monoclinic Cu3AuGe4 (P2/m, No. 10), [100] axis strained uniaxially by +1.5% by DFT (PBEsol) -> density of states within about 0.2 eV of the Fermi energy 0.348 states/eV per atom, E_strained − E_unstrained 1.533 meV per atom, applied uniaxial stress (σ > 0 for tension) 2.218 GPa
VHI (P63/mmc), at 6 GPa by r2SCAN+rVV10 -> magnetic moment 1.0 μ_B/atom
trigonal ordered MgCl1.5Br0.5 (P3m1, No. 156) by PET-MAD-S 1.6+D3(BJ) (machine-learned potential) -> formation enthalpy -2.1 eV atom⁻¹
trigonal HfSi7C8 (P3m1, No. 156) by DFT (PBE) -> lowest Γ-point phonon frequency excluding acoustic modes (imaginary reported as negative) -28.06 1/cm